At the DFT-PBEsol level, TiHfCN in Cm (-1.5% uniaxial strain along [010]) shows an a-axis length of 13.70 Å, a lattice parameter b of 3.069 Å, a unit-cell edge length c of 6.249 Å, a density ρ of 9.825 g/cm^3, a mean nearest-neighbour (NN) spacing of 2.159 Å and a shortest Ti nearest-neighbour distance of 2.118 Å.